{"formula": "ordered W0.25Mo0.75N", "sg": "P2/m, no. 10", "xc": "BLYP", "electronic density of states near the Fermi level (within about 0.2 eV) [states/eV per atom]": 0.450}
{"formula": "Ti3Nb2N5", "sg": "R-3m, no. 166", "xc": "PBEsol", "electronic density of states near the Fermi level (within about 0.2 eV) [states/eV per atom]": 0.388}
{"formula": "PbSn", "sg": "P4/mmm, no. 123", "xc": "r²SCAN+rVV10", "electronic density of states near the Fermi level (within about 0.2 eV) [states/eV per atom]": 0.559, "average Fermi velocity [10⁵ m/s]": 12.50}
{"formula": "V2S5", "sg": "I4/mmm, no. 139", "case": "at 1.5 GPa", "xc": "PBE", "electronic density of states near the Fermi level (within about 0.2 eV) [states/eV per atom]": 0.652}